First-principles data

At the r2SCAN+rVV10 level, Y2Li3AsP2 (space group R-3m, rhombohedral) shows a formation energy of -1.33 eV/atom.
According to DFT (r2SCAN), inverse spinel Mg2SnO4 (space group Imma) has a formation energy of -2.50 eV/atom.
According to r2SCAN+rVV10, NbTa2S2 (space group Aem2, orthorhombic) has a formation energy of -0.91 eV/atom.
At the r2SCAN+U level, NbVO3(OH) (space group Cc) shows a formation energy of -2.39 eV/atom.
According to r2SCAN+D4, C2O2N2S2 (space group C2/c, monoclinic) has a formation energy of -0.16 eV/atom.
At the DFT (r2SCAN) level, SnCo2U2 (space group Pbam, orthorhombic) shows a formation energy of -0.15 eV/atom.
At the r2SCAN+U level, Sr3CoO5 (space group P-43m) shows a formation energy of -2.35 eV/atom.
At the DFT (PBE) level, Sr4ZrN4 (space group Cmcm) (no spin) shows a formation energy of -0.75 eV/atom.
At the DFT (r2SCAN) level, EuSrLi2P2 (space group P-3m1, trigonal) shows a formation energy of -1.16 eV/atom.
At the DFT (r2SCAN) level, FeK2RbO4 (space group Fmm2, orthorhombic) shows a formation energy of -1.58 eV/atom.
According to r2SCAN+U, weberite InNiNa2F7 has a formation energy of -2.78 eV/atom.
At the DFT (r2SCAN) level, CuCo2S3 (space group C2221) shows a formation energy of -0.43 eV/atom.
According to DFT (r2SCAN), CrV2O6 (space group P42/mnm) has a formation energy of -2.51 eV/atom.
According to DFT (r2SCAN), Cs2TaSbO6 (space group Imma) has a formation energy of -2.19 eV/atom.
At the DFT (r2SCAN) level, ThTl2OF4 (space group Amm2, orthorhombic) shows a formation energy of -3.04 eV/atom.
At the DFT (r2SCAN) level, AlKTe2 (space group I4/mcm, tetragonal) shows a formation energy of -0.96 eV/atom.
According to r2SCAN+U, V2BaF6 (space group P63/mmc, hexagonal) has a formation energy of -3.32 eV/atom.
According to DFT (r2SCAN), BiAgTe2 (space group Fd-3m, cubic) has a formation energy of -0.18 eV/atom.
At the DFT (r2SCAN) level, Al2RhRe2 (space group I4/mmm, tetragonal) (NM calculation) shows a formation energy of -0.64 eV/atom.
According to r2SCAN+rVV10, OsPr3I3 (space group P21/m, monoclinic) has a formation energy of -1.10 eV/atom.
At the r2SCAN+U level, GaInCoO4 (space group R3m, rhombohedral) shows a formation energy of -1.84 eV/atom.
According to DFT (r2SCAN), HfThO4 (space group I41/amd, tetragonal) has a formation energy of -3.75 eV/atom.
According to DFT (r2SCAN), Mn2YKTe4 (space group Cm, monoclinic) has a formation energy of -1.07 eV/atom.
According to DFT (PBEsol), B2 AlNi (space group Pm-3m, cubic) has a formation energy of -0.67 eV/atom. Measurements on it find a formation enthalpy of -118 kJ/mol, or -0.611 eV/atom.
According to DFT (r2SCAN), BeK6Si8 (space group Pa-3, cubic) has a formation energy of -0.06 eV/atom.
According to r2SCAN+rVV10, Ni13La (space group Fm-3c, cubic) has a formation energy of -0.07 eV/atom.
At the DFT (r2SCAN) level, Cs2SiP2 (space group Ibam, orthorhombic) shows a formation energy of -0.62 eV/atom.
At the r2SCAN+U+rVV10 level, Fe2Si2O9H4 (space group P1, triclinic) shows a formation energy of -1.95 eV/atom.
According to r2SCAN+rVV10, OsNa5O6 (space group C2/m, monoclinic) has a formation energy of -1.65 eV/atom.
At the DFT (r2SCAN) level, MnLaSiSb (space group I4/mmm, tetragonal) shows a formation energy of -0.69 eV/atom.
At the r2SCAN+U level, RuCrF8 (space group P-1, triclinic) shows a formation energy of -2.26 eV/atom.
At the r2SCAN+D4 level, (C3H7N2S3)(SCN) (space group P1, triclinic) shows a formation energy of 0.06 eV/atom.